With LDA, we obtain for a nanosheet of RhSb<sub>3</sub>S<sub>8</sub> (space group R-3m) (1 monolayer) a work function of 5.3 eV.